Simulation summary

Task: estimate the DFT-r2SCAN result for Cu₃Ca₂ (space group Immm).
Answer: permittivity at 633 nm (ε1) -9.5 and permittivity at 633 nm (ε2) 9.0

Q: What does DFT-r2SCAN give for Ti3NbRh2 (space group P4/mmm)?
A: The permittivity at 633 nm (ε1) is -1.4 and the permittivity at 633 nm (ε2) is 19.

Q: What does DFT-r2SCAN give for GaPt₃La₄ (space group Pmm2)?
A: The permittivity at 633 nm (ε1) is -0.77 and the permittivity at 633 nm (ε2) is 12.

Q: What does DFT-r2SCAN give for ZnZr₂ (space group I4/mcm)?
A: The permittivity at 633 nm (ε1) is -7.5 and the permittivity at 633 nm (ε2) is 23.

Q: What does DFT-r2SCAN give for Sn₄Co₄Sr₃ (space group I-43m)?
A: The permittivity at 633 nm (ε1) is -2.1 and the permittivity at 633 nm (ε2) is 16.

Task: estimate the r2SCAN+rVV10 result for HfSbSe₄ (space group C2/m).
Answer: permittivity at 633 nm (ε1) 11 and permittivity at 633 nm (ε2) 7.3

Task: estimate the DFT-r2SCAN result for InPd₂Tm₂ (space group P4/mbm).
Answer: permittivity at 633 nm (ε1) -3.9 and permittivity at 633 nm (ε2) 13

Task: estimate the r2SCAN+rVV10 result for BiInBa₂Sb (space group P2₁/m).
Answer: permittivity at 633 nm (ε1) 9.6 and permittivity at 633 nm (ε2) 10

Q: What does DFT-r2SCAN give for Ga₃Zn₄PdSr₂ (space group P-4m2)?
A: The permittivity at 633 nm (ε1) is -5.8 and the permittivity at 633 nm (ε2) is 16.

Task: estimate the DFT-r2SCAN result for Co₂HoGe₂ (space group I4/mmm).
Answer: permittivity at 633 nm (ε1) 1.9 and permittivity at 633 nm (ε2) 14

Q: What does r2SCAN+rVV10 give for Sc₅Sb₄Te (space group Immm)?
A: The permittivity at 633 nm (ε1) is 10 and the permittivity at 633 nm (ε2) is 13.

Task: estimate the DFT-r2SCAN result for Pd₁₂SrSi₆ (space group R-3m).
Answer: permittivity at 633 nm (ε1) -0.59 and permittivity at 633 nm (ε2) 16